DFT results

- cubic Na3PSe4 (space group I-43m), (100) surface, ending in 2 Se over Na3P, from the bulk band edges: HSE06 hybrid DFT ionization potential 5.97 eV